DFT results

gaseous Co(allyl), name: (allyl)cobalt by ωB97X-D3(BJ) -> Co partial atomic charge (Hirshfeld) 0.31 e, allyl Hirshfeld charge -0.31 e, Hirshfeld spin population on the Co atom 1.92, Hirshfeld spin population on the allyl ligand 0.08
gaseous CoF(CO)⁺, quartet, cation of: carbonylfluorocobalt by ωB97X-D3(BJ) -> Co partial atomic charge (Hirshfeld) 0.87 e, F partial atomic charge (Hirshfeld) -0.22 e, Hirshfeld charge on the CO ligand 0.35 e, Hirshfeld spin population on the Co atom 2.77, Hirshfeld spin population on the F atom 0.20, spin population (Hirshfeld) of coordinated CO 0.03
gaseous CoCp2, name: bis(cyclopentadienyl)cobalt by ωB97X-D3(BJ) (remark: a ground state's spin is unsure) -> Co partial atomic charge (Hirshfeld) 0.12 e, Hirshfeld charge of each Cp ring -0.06 e, Hirshfeld spin population on the Co atom 0.85, Hirshfeld spin population on each cyclopentadienyl ligand 0.08
gaseous CoF, name: cobalt monofluoride by ωB97X-D3(BJ) (remark: a ground state's spin is unsure) -> Co partial atomic charge (Hirshfeld) 0.35 e, F partial atomic charge (Hirshfeld) -0.35 e, Hirshfeld spin population on the Co atom 1.91, Hirshfeld spin population on the F atom 0.09
gaseous Co(CO)2(NO)(PH3)⁻, doublet, anion of: dicarbonyl(nitrosyl)(phosphine)cobalt by ωB97X-D3(BJ) -> Co partial atomic charge (Hirshfeld) -0.18 e, Hirshfeld partial charge on each coordinated CO -0.22 e, Hirshfeld charge on the nitrosyl ligand -0.36 e, net Hirshfeld charge of the phosphine fragment -0.01 e, Hirshfeld spin population on the Co atom -0.43, Hirshfeld α − β electron population per carbonyl ligand 0.04
gaseous CoCl2(PH3), name: dichloro(phosphine)cobalt by ωB97X-D3(BJ) -> Co partial atomic charge (Hirshfeld) 0.30 e, Hirshfeld charge on each Cl atom -0.30 e, net Hirshfeld charge of the phosphine fragment 0.30 e, Hirshfeld spin population on the Co atom 2.64, Hirshfeld spin population on each Cl atom 0.14, phosphine ligand Hirshfeld spin population 0.09
gaseous CoCl2(py), name: dichloro(pyridine)cobalt by ωB97X-D3(BJ) -> Co partial atomic charge (Hirshfeld) 0.36 e, Hirshfeld charge on each Cl atom -0.31 e, Hirshfeld charge on the pyridine ligand 0.27 e, Hirshfeld spin population on the Co atom 2.70, Hirshfeld spin population on each Cl atom 0.12, Hirshfeld spin population on the pyridine ligand 0.07
gaseous Co(EtCp)H⁺, triplet, rearranged, cation of: (ethylcyclopentadienyl)hydridocobalt by ωB97X-D3(BJ) -> Co partial atomic charge (Hirshfeld) 0.49 e, Hirshfeld spin population on the Co atom 1.94
gaseous CoCl2(AsH3)⁻, triplet, anion of: (arsine)dichlorocobalt by ωB97X-D3(BJ) -> Co partial atomic charge (Hirshfeld) -0.09 e, Hirshfeld q_min(Cl) -0.48 e, most positive chlorine Hirshfeld atomic charge -0.47 e, Hirshfeld charge on the arsine ligand 0.04 e, Hirshfeld spin population on the Co atom 1.90, least positive Hirshfeld spin population of any chlorine atom 0.04
gaseous CoCp(C2H4)⁺, quartet, cation of: (cyclopentadienyl)(ethylene)cobalt by ωB97X-D3(BJ) -> Co partial atomic charge (Hirshfeld) 0.43 e, Cp ligand charge (Hirshfeld) 0.24 e, Hirshfeld fragment charge q(C2H4) 0.33 e, Hirshfeld spin population on the Co atom 2.53, Hirshfeld spin on Cp 0.42, Hirshfeld spin population on the ethylene ligand 0.05
gaseous Co(EtCp)H, name: (ethylcyclopentadienyl)hydridocobalt by ωB97X-D3(BJ) -> Co partial atomic charge (Hirshfeld) 0.25 e, total Hirshfeld charge of the C2H5C5H4 fragment -0.07 e, partial charge (Hirshfeld) of the lone H on central Co -0.18 e, Hirshfeld spin population on the Co atom 2.71, Hirshfeld spin population on the ethylcyclopentadienyl ligand 0.27, spin population (Hirshfeld) of the terminal hydrogen attached to the central cobalt 0.02
gaseous CoCl2(SMe2)⁺, quintet, cation of: dichloro(dimethyl sulfide)cobalt by ωB97X-D3(BJ) (remark: a ground state's spin is unsure) -> Co partial atomic charge (Hirshfeld) 0.48 e, Hirshfeld charge on each Cl atom -0.02 e, Hirshfeld charge on the dimethyl sulfide ligand 0.55 e, Hirshfeld spin population on the Co atom 2.89, Hirshfeld spin population on each Cl atom 0.43, Hirshfeld spin population on the dimethyl sulfide ligand 0.25